compound	symmetry	system	method	remark	result
elementary step C<sub>2</sub>H<sub>2</sub>* → 2CH* on TiN(100) (N/Ti-terminated)	-	-	harmonic transition-state theory on optB88-vdW//rev-vdW-DF2	the same calculation in rev-vdW-DF2 missed its lab check on barriers	log10 of the forward rate constant in s⁻¹ (200 °C) -3.1; log10 of the forward rate constant in s⁻¹ (300 °C) -0.4; log10 of the forward rate constant in s⁻¹ (400 °C) 1.6; log10 of the backward rate constant in s⁻¹ (300 °C, per site at unit coverages) 8.6; log10 of the reaction probability per collision from the gas (300 °C) -11.7
bare Cu(111) versus amorphous HfO2 with 6.7 OH per nm²	-	initial uptake of methoxo(methyl)bis(methylcyclopentadienyl)hafnium after the inhibitor (dimethylamino)trimethylsilane (100 Pa; a layer with a one-molecule gap in each cell wherever it stays), precursor at 10 Pa	transition-state theory on r2SCAN+rVV10 (no better than guessing on published processes)	this method missed its lab check on sticking probabilities; first steps on ideal surfaces, not a film's selectivity; one patch of a glass that a learned potential made; the limits are for a further step that takes 1 s or no time; this approach missed its lab check on selectivity; uptake on Cu(111) may be too high; uptake on HfO2 is rough	lower limit of log10 of the uptake rate on Cu(111) over that on HfO2 (150 °C) 7.8; lower limit of log10 of the uptake rate on Cu(111) over that on HfO2 (250 °C) 6.2; upper limit of log10 of the uptake rate on Cu(111) over that on HfO2 (150 °C) 13.0; upper limit of log10 of the uptake rate on Cu(111) over that on HfO2 (250 °C) 11.3
Ru	#194	γ-line for a rigid shift of 1/3[1-100] on the (0001) plane, normal strain of −3% across the plane (negative = compressive), σ<sub>⊥</sub> held at the resulting value and its work included	PBEsol on r2SCAN geometries	not checked against measurements	unstable stacking fault energy (relaxed only along the normal) 1276 mJ/m²; fault energy after the whole slip (relaxed only along the normal) 829 mJ/m²
β-Si3N4	P63/m	C on Si's site next to Hf on Si's site, charge -1, C1 but nearly Cs symmetry, atom: the defect's C, with 3 N as neighbours	r2SCAN	-	on-site force constant (stiffest axis, with all other atoms held) 47.7 eV/Å²; on-site force constant (middle axis, with all other atoms held) 32.0 eV/Å²; on-site force constant (softest axis, with all other atoms held) 8.26 eV/Å²